Simulation summary

When YRu3AlSn (P63/mmc) is calculated with MACE-MPA-0 (machine-learned potential), the energy relative to the P-6m2 ordering is 17.99 meV atom⁻¹.
We ran PET-OMAD-S (machine-learned potential) on Ca2AgAuAs2 (Pmmn) and found that its energy relative to the P-6m2 ordering is 2.413 meV atom⁻¹.
When LiSr2AgP2 (Pmma) is calculated with PBEsol, the energy relative to the P-6m2 ordering is 1.933 meV atom⁻¹.
We ran PBEsol on Na2AgAuTe2 (Pmmn) and found that its energy relative to the P-6m2 ordering is 3.840 meV atom⁻¹.